According to hybrid DFT (HSE06), D019 MoCo$_{3}$ (+1% (0001) biaxial strain) (remark: doubtful) has a computed energy gap of 0.00 eV. According to DFT (r2SCAN), Mo$_{3}$Pd [Pm$\bar{3}$n, no. 223] has a formation energy per atom of 0.11 eV/atom. At the DFT (r2SCAN) level, FeMn$_{2}$PtNi$_{4}$ [Pmmm, no. 47] (remark: not the ground state) shows a ρ$_{calc}$ of 10.12 g cm⁻³, an avg. NN distance r$_{NN}$ of 2.527 Å, an a-axis length of 3.458 Å, a unit cell dimension b of 3.768 Å, a c lattice constant of 7.503 Å and an avg. NN distance at the Mn site (12 neighbors) of 2.590 Å. At the rev-vdW-DF2 level, Cu$_{2}$V$_{2}$Se$_{3}$S$_{3}$ [Pm, no. 6] (+1.5% uniaxial strain parallel to [001]) shows a density of electronic states g(E) within roughly 0.2 eV on either side of the Fermi level of 0.615 states/eV per atom, an elastic strain energy of 1.123 meV/atom and a stress along the uniaxial loading direction (positive for tension) of 1.240 GPa.